When Sc3AgGa5 (space group P-62m) is calculated with r2SCAN, the mean interband ε″ (800–2500 nm) is 24.
We ran r2SCAN+rVV10 on Ba2PdAg3Bi4 (space group P-4m2) and found that its mean interband ε″ (800–2500 nm) is 26.
When Sc2VAl3 (space group R-3m) is calculated with r2SCAN, the mean interband ε″ (800–2500 nm) is 30.
We ran r2SCAN on Zr4Ni2H9 (space group P-1) and found that its mean interband ε″ (800–2500 nm) is 31.
We ran r2SCAN on ZnIn4Ga (space group I422) and found that its mean interband ε″ (800–2500 nm) is 94.
When ordered Zr0.75Ti0.25Sb0.5P0.5 (space group P3m1) is calculated with r2SCAN, the mean interband ε″ (800–2500 nm) is 34.
When SrIn2Al2 (space group I4/mmm) is calculated with r2SCAN, the mean interband ε″ (800–2500 nm) is 17.
When ordered Hf0.5Ti0.5Ni (space group P2_1/m) is calculated with r2SCAN, the mean interband ε″ (800–2500 nm) is 43.
When Ba2Sc2Bi2P (space group I4/mmm) is calculated with r2SCAN+rVV10, the mean interband ε″ (800–2500 nm) is 8.6.
When Sm3Ru2Ge4 (space group C2/m) is calculated with r2SCAN, the mean interband ε″ (800–2500 nm) is 32.
When Pt3Sn (space group P63/mmc) is calculated with r2SCAN, the mean interband ε″ (800–2500 nm) is 30.
We ran r2SCAN on Ni2IrPt (space group R-3m) and found that its mean interband ε″ (800–2500 nm) is 72.